Simulation summary

| Formula | Symmetry | Functional | Result |
|---|---|---|---|
| ZnInAsTe | R3m | r²SCAN | computed lowest direct bandgap 0.614 eV |
| Mg3Hg2Zn3S8 | P3m1 | r²SCAN | directional harmonic mean hole mass ⟨1/m$_h$*⟩⁻¹ 0.568 m0 |